Simulation summary

formula; symmetry; system; method; remark; result
PtAl2; No. 225; suspended (100)-oriented film, 0.49 nm in thickness,, 3 atomic layers, Al-terminated on both sides, T = 300 K, transport along [011]; PBEsol on rescaled r2SCAN geometries; not checked against measurements; "ballistic conductance per unit width G/W 4.77 G₀/nm; Sharvin conductance per unit area 0.752 ×10¹⁵ S/m²; (G_bal/A)/(G_bal/A)_bulk 0.845; ratio of electrical conductivity to that of the bulk for a common constant relaxation time 0.777"
amorphous In-Zn-O with In:Zn = 1:5; -; O atom (neighbours Zn at 1.84 Å (which has 4 O), Zn at 1.98 Å (4 O), Zn at 2.05 Å (5 O), In at 2.16 Å (6 O)), pristine, quenched model 3, 1 eV broadening, energies calibrated against the measured ZnO peak; r2SCAN with a full core hole; "such values missed their lab check; a learned potential made the glass"; "O K-edge absorption threshold (taken at a cross-section of 0.25 Mb) 531.95 eV; absorption-weighted mean photon energy ⟨E⟩ at the O K edge from 528 to 548 eV 538.96 eV; energy of the 1st of 4 peaks in the oxygen K-edge X-ray absorption spectrum 533.7 eV; O K-edge photoabsorption peak location (no. 2 of 4) 537.6 eV; hν at O K-edge XAS peak 3 of 4 540.9 eV; O K-edge XAS peak position (4th of 4 peaks) 545.2 eV"
migration of the Si atom from a deeper site toward the Al-terminated (110) surface of Al3Ta; -; 1.4 Si nm⁻², emergence from the most stable subsurface site (2.15–5 Å deep) to the most stable surface site; RPBE on rescaled rev-vdW-DF2 geometries; "not checked against measurements; metastable, as a structure with a displaced host atom lies over 1 eV lower; the saddle leads to a state with a displaced host atom; not the effective barrier, as the route passes a lower minimum that would trap the atom"; saddle-point energy relative to the initial site, ZPE not included 0.37 eV
iron at the coincidence-lattice interface of copper (111) with the titanium-terminated (111) face of TiN; -; solute replacing the most open Cu atom, one per 0.66 nm², 4:3 surface-cell coincidence, 30° rotation, strain on TiN -2.4% and -2.4%; DFT-r2SCAN; "not checked against measurements; an idealized interface, with no sites tried inside the TiN"; solute binding energy relative to a substitutional site in bulk Cu, negative if bound -0.35 eV
amorphous In-Ga-Zn oxide (In:Ga:Zn = 1:2:1); -; "O atom (bonded to 1 In, 1 Ga and 1 Zn; 2.63 Å from the defect) at an O vacancy holding one H (charge -1; as H on metal; the missing O was bonded to 1 In, 1 Ga and 1 Zn; nearest metals In at 1.6 Å, Zn at 1.9 Å, Ga at 2.1 Å, Ga at 3.1 Å and Ga at 3.3 Å)"; DFT-r2SCAN; "such values missed their lab check; a learned potential made the glass; it may ionize in a larger cell; metals trap two of the electrons, and in HSE06 such forms are almost never as stable as charge +1; includes a lasting rearrangement of the glass"; "electric quadrupole coupling constant C_Q of the O-17 nucleus 5.15 MHz; EFG asymmetry parameter η 0.65"
gas-phase dissociative electron attachment e⁻ + MnCp(CO)(NH3) → Mn(CO)(NH3)⁻ + Cp; -; -; ωB97M-V//ωB97X-D3(BJ); "not checked against measurements; a ground state's spin is unsure; spin-contaminated"; thermochemical threshold at 0 K 3.07 eV
I-doped 2H-MoTe2 (P63/mmc) with 1% of Te sites substituted (2.6×10²⁰ cm⁻³); -; neutral dopants periodically arranged in the layered bulk, cell fixed to the undoped r2SCAN+rVV10 one, spin-orbit interaction omitted; LAK on r2SCAN+rVV10 geometries; "the same calculation in HSE06 missed its lab check; the sampled k-points may miss some valleys"; "optical effective mass of electrons m*_opt 0.565 m₀; unscreened plasma frequency 0.796 eV"
interstitial Cl in a heterostructure of monoclinic HfO2(001) between Ti3AlC(001) electrodes; -; 1.9 Å from the outermost atomic plane of the electrode at interface 1, 7.5×10¹³ cm⁻²; DFT-PBEsol; "one site in one model; not checked against measurements"; E_f(EF,electrode) relative to molecular Cl2 -1.43 eV
amorphous In-Zn-O with In:Zn = 1:3; -; "O atom (bonded to 2 In and 2 Zn; 2.91 Å from the defect) at interstitial H (charge -1; as a hydroxyl; nearest metals Zn at 2.5 Å, In at 2.5 Å, Zn at 2.6 Å, In at 2.7 Å and Zn at 2.7 Å)"; DFT-r2SCAN; "not checked against measurements; a learned potential made the glass; it may ionize in a larger cell; metals trap two of the electrons, and in HSE06 such forms are almost never as stable as charge +1; without the cell's charged background, about 0.2 eV higher per unit of positive charge; with the core hole its sign may differ"; "initial-state chemical shift of the O 1s binding energy from its mean in the defect-free film -0.14 eV; initial-state oxygen 1s core-electron binding energy minus that of the same atom without the defect -0.19 eV"
β-Si3N4; -; complex of silicon on the nitrogen site and silicon on the nitrogen site, charge +1, spin 1/2, on the N site with 3 Si at a mean 1.73 Å and the N site with 3 Si at a mean 1.73 Å, about C3 symmetry, nucleus: N with 3 Si at 1.78 Å, 2.94 Å from the atom with the most spin; DFT-HSE06; this charge is never the stable one; l = 1 component of the spin population in the atom's PAW sphere 0.037 electrons
reactant complex of the gas-phase oxidative addition Rh(C2H4)(acac) + N2H4 → Rh(C2H4)(acac)(NH2)2; -; "singlet; acac: acetylacetonate"; ωB97X-D3(BJ); -; "N···N separation for the bond broken by the reaction 1.46 angstrom; Mayer bond order of the N-N bond cleaved in the reaction 1.04; rhodium–nitrogen distance of the shorter bond formed during the reaction 2.05 angstrom; rhodium–nitrogen Mayer bond order for the shorter bond formed during the reaction 0.54; Rh···N separation for the longer bond made in the reaction 2.99 angstrom; Mayer bond order of the longer Rh-N bond formed in the reaction 0.04"
OsAl; No. 221; vacancy-assisted palladium migration, substitutional on the Os site, paired with an Os vacancy, chemical potentials limited by the elemental phases or spontaneous vacancy formation, competing compounds neglected; PBEsol on r2SCAN geometries; "the same calculation in r2SCAN missed its lab check; an upper bound; diffusion in real samples may be far faster"; "Q with thermal equilibrium vacancies (Os-rich limit) 4.33 eV; Q with thermal equilibrium vacancies (Al-rich limit) 3.62 eV"
the third intermediate in the aqueous cleavage of the Si-N bond of Si(NHSiH3)(NH2)2-NHSiH3 (a cluster model of silicon nitride) by HF with HCl; -; "3 further explicit waters, etchant at 1 mol/L, its parts already together, associative path; at this point: adduct"; B3LYP-D4/C-PCM; -; length of the Si–N bond to the leaving group 1.989 angstrom
ordered Hf0.5Zr0.5O2; No. 7; complex of tantalum substituting for hafnium and yttrium substituting for zirconium, polar orthorhombic phase, Hf and Zr in alternate (001) planes, charge -1, spin 1/2, about C1 symmetry, nucleus: O with 1 Hf at 2.09 Å, 2 Zr at 2.17 to 2.21 Å and 1 Ta at 2.27 Å, 2.27 Å from the atom with the most spin; DFT-HSE06; -; "oxygen-17 hyperfine interaction tensor eigenvalue closest to zero 3.00 MHz; intermediate-magnitude principal value of the ¹⁷O hyperfine tensor 4.37 MHz; largest-magnitude principal value of the ¹⁷O hyperfine tensor -7.03 MHz; core-polarisation term of the isotropic ¹⁷O HFCC 1.64 MHz"
diamond cubic Si; No. 227; complex of arsenic at a substitutional site and a silicon self-interstitial, μ_tot(q = +2) = 1 μB, μ_tot(q = +1) = 0 μB, q = +1 in a metastable atomic configuration; DFT-HSE06; "one charge is never the lowest (negative U); it has rearranged away from the named sites; the pair isn't bound at some charges; such energies were too low in their lab check"; "vertical photoluminescence energy for electron capture at charge +2 0.55 eV; vertical excitation energy from the defect level to the CBM, initial charge state +1 1.03 eV; Eem for hole capture at q = +1 (vertical, if radiative) 0.10 eV; vertical optical ionization energy, hole to the valence band, initial charge state +2 0.59 eV"
clean (110) surface of rutile-phase GeO2 following HF adsorption to a coverage of 3.7 molecules/nm²; -; A = 1.07 nm² per surface cell; r2SCAN+rVV10; sensitive to the slab's thickness; "highest occupied energy level in the top half of the slab with respect to vacuum -8.14 eV; LUMO level of the upper half of the slab relative to vacuum -4.96 eV"